crystal & space group & case & theory & remark & result \\
\hline
beta-gallium oxide & C2/m & lead substitutional on gallium, 4i Wyckoff site, 6 O neighbours, mean distance 2.00 Å & HSE & a further charge may be stable; this method missed its lab check & most positive stable charge state 1 e; lowest stable charge state q -1 e \\
isolated neutral Na–In atom pair & - & lowest electronic state found, classical scattering, repulsive part of the potential, Na projectile on a stationary In target, lab-frame energy & scalar-relativistic r2SCAN & not checked against measurements & elastic stopping cross section at 120 eV 120 eV Å²; elastic stopping cross section at 360 eV 215 eV Å²; elastic stopping cross section at 1200 eV 349 eV Å²; elastic stopping cross section at 3601 eV 496 eV Å² \\
gas-phase dissociative ionization e⁻ + B(O)Me → BO + CH3⁺ + 2 e⁻ & - & - & ωB97M-V//ωB97X-D3(BJ) & not checked against measurements & thermochemical threshold at 0 K 14.76 eV \\
bare cubic TaN(100), distorted & - & butylphosphonic acid adsorbed, 1.54 nm² supercell & transition-state theory on optB88-vdW//r2SCAN+rVV10 & not checked against measurements; a structure isn't fully relaxed; its electronic state is in doubt; the adsorbed molecule has all but reacted; the ideal slab's distortion is peculiar to this cell & Arrhenius activation energy of molecular desorption at 250 °C 2.45 eV; decadic logarithm of the molecular desorption rate constant in s⁻¹ at 150 °C -8.6; decadic logarithm of the molecular desorption rate constant in s⁻¹ at 250 °C -3.0; decadic logarithm of the molecular desorption rate constant in s⁻¹ at 350 °C 0.8; decadic logarithm of the molecular desorption rate constant in s⁻¹ at 450 °C 3.5 \\
clean (111) surface of iridium & - & C atom (bonded to 3 H and Al, and to Ir of the surface) of intact adsorbed AlMe2(OiPr), surface coverage 0.98 nm⁻² & RPBE ΔSCF on r2SCAN+rVV10 geometries & not checked against measurements; partly dissociated, with a bond stretched by over 18% & C 1s core-level shift vs. C bonded to 3 H and Al in gaseous AlMe2(OiPr) (adsorbate-free surface work function added) -0.49 eV \\
otherwise H-passivated Si(111) surface & - & reaction AsH3(g) → AsH2* + H* (dissociative adsorption) at two neighbouring top atoms (bare Si and bare Si), 1.15 nm² surface cell & rev-vdW-DF2//r2SCAN+rVV10 & not checked against measurements & ΔE$_{ads}$ before reaction (negative if bound) -0.84 eV; energy change on going from the separated reactants to the product -2.75 eV \\
amorphous indium gallium zinc oxide with an atomic ratio of In:Ga:Zn = 2:1:1 & - & In atom (bonded to 5 O; to 4 O without the defect; 2.91 Å from the defect) at an O vacancy holding two H (charge +2; as one H on metal and a hydroxyl; the missing O was bonded to 3 In and 1 Zn; nearest metals Zn at 1.8 Å, In at 2.1 Å, In at 2.4 Å, In at 2.4 Å and Ga at 3.8 Å) & HSE06 on r2SCAN geometries & such values missed their lab check, which had only other elements; a learned potential made the glass & C_Q(¹¹⁵In) 320 MHz \\
gas-phase reaction MoHCl4 → MoCl3 + HCl & - & - & transition-state theory on PBE0-D3(BJ) & not checked against measurements; the products need a change of spin & base-10 logarithm of the high-pressure limiting rate constant (in s⁻¹) at 200 °C 2.9; base-10 logarithm of the high-pressure limiting rate constant (in s⁻¹) at 300 °C 4.9; base-10 logarithm of the high-pressure limiting rate constant (in s⁻¹) at 400 °C 6.3 \\
free-standing (110) slab of monoclinic (P21/c) ZrO$_{2}$ with 8 cation layers & - & Cl substituted for O at 2 Cl per O, 1 O replaced per 39 Å² on each face & r2SCAN+rVV10 & not checked against measurements & surface excess stress parallel to the cell edge of length 5.29 Å (positive values indicate tension) -1.15 N/m; surface stress perpendicular to the 5.29 Å cell edge (tensile positive) 0.24 N/m; absolute value of the shear surface stress τ$_{xy}$ with x parallel to the 5.29 Å lattice vector 0.11 N/m \\
orthorhombic Hf0.5Zr0.5O2 between TiN(111) electrodes with 5.6 more O per nm² & - & N atom (bonded to 6 Ti at 2.08 to 2.15 Å; 3.0 Å from the defect's centre; 1.1 Å into the electrode from the electrode's outer plane that the polarization points away from) at an O vacancy (1.3 Å outside the electrode's outer plane that the polarization points away from) in a stack & PBEsol ΔSCF on r2SCAN geometries & atoms' shifts narrowly missed their lab check; one small model of the interface; the oxide has a head-to-head domain wall & binding energy of the nitrogen 1s core level from the Fermi energy, calibrated using one experimental line 397.70 eV; ΔE$_{B}$(N 1s) relative to the electrode-interior average without the defect 0.46 eV; ΔE$_{init}$(N 1s) relative to the mean binding energy inside the electrode of the defect-free cell 0.34 eV; ΔE$_{B}$(N 1s), final-state component, with zero at the mean line inside the electrode of the defect-free stack 0.12 eV \\
gas-phase dissociative ionization e⁻ + GeH3Me → GeH3 + CH3⁺ + 2 e⁻ & - & - & r2SCAN-D4//ωB97X-D3(BJ) & not checked against measurements & thermochemical threshold at 0 K 13.21 eV \\
4H-SiC(000$\bar{1}$) with bilayer-height steps and H termination away from the reaction site & - & reaction NH2* → NH* + H* (decomposition of an adsorbed fragment; the group's H moves to a surface Si atom that is two bonds from its site) at two neighbouring atoms of a step's edge (Si-NH2 and bare Si), 2.62 nm² surface cell & rev-vdW-DF2//r2SCAN+rVV10 & not checked against measurements & E$_{rxn}$ 0.99 eV \\
O vacancy in the vicinity of the a-InGaZnO$_{4}$/a-SiO$_{2}$ interface (model no. 2) & - & 1.3 Å into the amorphous InGaZnO4 from interface 2, total charge 0, reaction: the O vacancy + H2 → 2 H on its cations & r2SCAN+rVV10 + transition-state theory with a kT/h prefactor & one path at one site in one model; an end point may not be fully relaxed; more than one step, with one saddle converged; not checked against measurements & decadic logarithm of the ZPVE-corrected rate constant of the reverse reaction in s⁻¹ at 125 °C -3.7; decadic logarithm of the ZPVE-corrected rate constant of the reverse reaction in s⁻¹ at 400 °C 3.3 \\
intermediate in the insertion reaction ZrF$_{4}$ + SiH$_{2}$ → Zr(SiH$_{2}$F)F$_{3}$ in the gas phase & - & singlet state, after bond formation but before bond cleavage & r2SCAN-D4//ωB97X-D3(BJ) & not checked against measurements & H$_{rel}$ (298 K, separated reactants as zero) -125.7 kJ mol⁻¹ \\
wurtzite aluminum nitride & - & complex formed by hydrogen at an interstitial site and a nitrogen vacancy defect, charge +1, spin 1/2, about C1 symmetry, nucleus: Al with 1 H at 1.76 Å and 3 N at 1.84 to 1.88 Å, 3.37 Å from the atom with the most spin & r2SCAN on HSE06 geometries & this charge is never the stable one & ²⁷Al quadrupolar coupling constant 16.1 MHz; spin-up minus spin-down electron count in the atom's Voronoi cell 0.011 electrons \\
substitutional W on the Rh site 0.5 Å below the Si-terminated (011) surface of MnP-type RhSi & - & indices refer to a cell with b < a < c & r2SCAN+rVV10 on rescaled rev-vdW-DF2 geometries & the same calculation in rev-vdW-DF2 missed its lab check on pure metals & substitution energy E$_{sub}$ (W on the Rh site, elemental solid reference states) 3.01 eV; segregation energy E$_{seg}$ with respect to the same type of site at a depth of 3.3 Å (negative if this site is favoured) 0.40 eV \\
monoclinic hafnium oxide & P2$_{1}$/c & complex formed by hydrogen at an interstitial site and a fluorine substitutional on oxygen, charge +1, spin 1/2, on the O site with 3 Hf at a mean 2.08 Å, about C1 symmetry, nucleus: Hf with 7 O at 2.06 to 2.25 Å, 3.2 Å from the atom with the most spin & HSE & hardly checked against measurements for such a metal; this charge is never the stable one; the orbital term is left out, and may be large; the isotropic part lacks core polarization & ¹⁷⁷Hf A-tensor eigenvalue of smallest magnitude -7.39 MHz; intermediate-magnitude principal value of the ¹⁷⁷Hf hyperfine tensor -23.2 MHz; largest-magnitude principal value of the ¹⁷⁷Hf hyperfine tensor -25.3 MHz \\
gas-phase ion-pair formation e⁻ + HfCl3(dmp) → HfCl3⁻ + dmp⁺ (rearranged) + e⁻ & - & dmp: 3-dimethylaminopropyl & ωB97M-V//ωB97X-D3(BJ) & not checked against measurements & thermochemical threshold at 0 K 7.81 eV \\
reaction Mo((CH3)3CN)2(N(CH3)2)2* + O* → Mo((CH3)3CN)2(CH3NCH2)(N(CH3)2)* + OH* on Mo(110) & - & - & rev-vdW-DF2 & this method puts whole depositions too far uphill & reaction energy relative to isolated adsorbed species, without coadsorbate interactions 0.22 eV \\
a shorted capacitor of wurtzite GaN (0001) between B-ended ZrB2(0001) electrodes & - & 8 cation planes thick, AlB2-type ZrB2 strained to fit the film, abrupt single-domain model & PBEsol with a finer k-mesh on r2SCAN+rVV10 geometries & the same calculation in HSE06 missed its lab check; sensitive to the k-mesh; a band edge is near the Fermi level in r2SCAN+rVV10, so carriers may spill into the film; in GaN, electron barriers came out too high and hole barriers too low & electron SBH at the interface on the tail side of the polarization vector -0.02 eV; n-type SBH (polarization into the interface) 1.27 eV; hole barrier height for polarization directed away from the interface 1.90 eV; hole Schottky barrier height with polarization pointing toward the interface 0.61 eV \\
gas-phase reaction Rh(MeCp)(C2H4)2 + NH3 → Rh(NH2)(C2H4)2 + MeCpH & - & - & transition-state theory on PBE0-D3(BJ) & not checked against measurements; the saddle lies below the separated products; the barrier from the reactants' complex may be much higher & log10 k$_{eff}$ (s⁻¹) per molecule at 100 Pa co-reactant pressure and 200 °C -15.5; log10 k$_{eff}$ (s⁻¹) per molecule at 100 Pa co-reactant pressure and 300 °C -12.5; log10 k$_{eff}$ (s⁻¹) per molecule at 100 Pa co-reactant pressure and 400 °C -10.3 \\
gas-phase dissociative electron attachment e⁻ + InMe(NiPr2) → InMe + NiPr2⁻ & - & - & PBE0-D3(BJ)//ωB97X-D3(BJ) & not checked against measurements & thermochemical threshold at 0 K 0.37 eV \\
Al(CH$_{3}$)$_{3}$* + RhCl(CO)$_{2}$* → Al(CH$_{3}$)$_{3}$Cl* + Rh(CO)$_{2}$* on RhAl(110) (Al/Rh termination) & - & - & harmonic transition-state theory on rev-vdW-DF2 & this method missed its lab check on barriers; a pose with a barely broken bond is lower & log10 of the reverse reaction rate per site in s⁻¹ at unit coverages and 300 °C 8.3 \\
the gas-phase dissociative electron attachment e⁻ + Zn(OH)2 → Zn(OH) + OH⁻ & - & - & ωB97M-V//ωB97X-D3(BJ) & not checked against measurements & thermochemical threshold at 0 K 2.49 eV \\